Calculated properties

At the r2SCAN+rVV10 level, EtI adsorbed on Si(100)-(2×1), with one H on each dimer atom (molecular adsorbate, areal density 0.85 nm⁻²) shows a shortest nonbonded distance from adsorbate I to surface H of 3.19 Å, a largest change in I-C bond length on adsorption of 0.005 Å, a largest change in C-H bond length on adsorption of 0.002 Å and a largest change in C-C bond length on adsorption of -0.001 Å.
At the r2SCAN+rVV10 level, SiH2I2 on α-cristobalite SiO2(101) with 2.4 trimethylsiloxy and 2.4 OH groups per nm² (molecular adsorbate, areal density 0.61 nm⁻²) (remark: one of several forms of this termination) shows a shortest nonbonded distance from adsorbate I to surface H of 2.98 Å, a largest change in I-Si bond length on adsorption of 0.009 Å and a largest change in Si-H bond length on adsorption of 0.002 Å.